Calculated properties

* NbWTe4 in P-6m2, neutral Te vacancy (next to 3 W), 24-atom cell: DFT (PBEsol) (remark: doubtful) density of electronic states g(E) within roughly 0.4 eV on either side of the Fermi level 0.553 states/eV per atom